Calculated properties

## TaV2W3 (space group Cmmm, #65), +1.5% [100] uniaxial strain, lateral dimensions fixed
PET-OMat-S (machine-learned potential) results
strain energy per atom: 3.780 meV atom⁻¹
uniaxial stress (tension positive): 5.115 GPa